Simulation summary

With rev-vdW-DF2, we obtain for RhCl3 on the Si-terminated RhSi(011) surface (MnP type, axes b < a < c) with a precoverage of 12.6 Si per nm² (cell cross-section 1.58 nm^2) (remark: the surface itself rearranges; the layer rearranges into a higher form than its reference, and a lower one may exist; it may split as it lands; the search may have missed a lower arrangement of the layer) a shortest Rh–Si bond length between adsorbate and surface of 2.24 angstrom, a shortest Rh(adsorbate)–Rh(surface) bond length of 3.02 angstrom, a shortest Cl–Si bond length between adsorbate and surface of 2.18 angstrom and a r_max(Rh–Cl), adsorbate-internal bonds of 2.73 angstrom.